DFT results

Task: estimate the r2SCAN ΔSCF on r2SCAN+rVV10 geometries result for a Cl atom (bonded to In, and to Al of the surface; one of 3 alike) of intact adsorbed InCl3 on bare α-Al2O3(0001) (coverage 0.73 per nm²) (remark: its lab check passed, but had no case like this).
Answer: Cl 2p3/2 binding energy (referenced to the vacuum level of the adsorbate-free surface, calibrated to one measured line) 205.25 eV

Q: What does HSE06 ΔSCF on r2SCAN+rVV10 geometries give for a Cl atom (bonded to Ta, and to Hf of the surface) of intact adsorbed TaCl5 on HfO2(-111) (monoclinic, fluorinated, F coverage 18.3 nm⁻²) (θ = 0.76 nm⁻²) (remark: its lab check passed, but had no case like this; the surface is metastable, as it has a lower form; partly dissociated, with a bond stretched by over 18%; a bond of the surface opens)?
A: The Cl 2p3/2 binding energy (referenced to the vacuum level of the adsorbate-free surface, calibrated to one measured line) is 206.26 eV.

Q: What does PBEsol ΔSCF on r2SCAN+rVV10 geometries give for a Cl atom (bonded to P; one of 3 alike) of intact adsorbed PCl3 on H_fcc/Ru(0001) at θ_H = 1 (θ = 0.99 nm⁻²) (remark: its lab check passed, but had no case like this)?
A: The Cl 2p3/2 BE (vs. E_F, one-point calibration to experiment) is 199.32 eV.

Task: estimate the HSE06 ΔSCF on r2SCAN+rVV10 geometries result for a Cl atom (bonded to 2 Zr of the surface) of reacted SiMeCl3 (split into CH3Cl2Si (on O and Zr) and Cl (on Zr)) on clean (-111) face of ZrO2 in the monoclinic phase (θ = 0.75 nm⁻²) (remark: its lab check passed, but had no case like this; other products may be lower).
Answer: Cl 2p3/2 binding energy (referenced to the vacuum level of the adsorbate-free surface, calibrated to one measured line) 203.36 eV